Task: estimate the HSE06 result for the Oᵢ–Si(C) complex in 4H-carborundum (space group P6₃mc, No. 186) (4H polytype, charge +1, spin 1/2, on the quasi-cubic site of C, about C1 symmetry, nucleus: C with 4 Si at 1.87 to 1.89 Å, 5.91 Å from the atom with the most spin) (remark: this charge is never the stable one).
Answer: isotropic ¹³C hyperfine coupling a 16.3 MHz, axial ¹³C hyperfine coupling b (A∥ = a + 2b) 2.50 MHz, net spin on the atom (in its Voronoi cell) 0.025 electrons, net s spin on the atom (in its PAW sphere) 0.003 electrons and net p spin on the atom (in its PAW sphere) 0.012 electrons

Q: What does r2SCAN on HSE06 geometries give for the V(C)–Si(C) complex in cubic diamond (carbon) (charge -1, spin 1/2, about C2h symmetry, nucleus: C with 4 C at 1.54 to 1.56 Å, 2.49 Å from the atom with the most spin, mean of 4 alike) (remark: in a test radical the isotropic part was over 25% off the all-electron value)?
A: The isotropic ¹³C hyperfine coupling a is 7.00 MHz and the axial ¹³C hyperfine coupling b (A∥ = a + 2b) is 1.67 MHz.

Q: What does HSE06 give for C on Al's site next to Ge on Al's site in alpha-Al2O3 (space group R-3c) (charge -1, spin 1/2, about C3 symmetry, nucleus: C with 3 O at 1.41 Å and 1 Ge at 1.91 Å, part of the defect, 1.91 Å from the atom with the most spin) (remark: this charge is never the stable one)?
A: The isotropic ¹³C hyperfine coupling a is 26.2 MHz, the axial ¹³C hyperfine coupling b (A∥ = a + 2b) is 3.81 MHz, the net spin on the atom (in its Voronoi cell) is 0.026 electrons, the net s spin on the atom (in its PAW sphere) is 0.004 electrons and the net p spin on the atom (in its PAW sphere) is 0.016 electrons.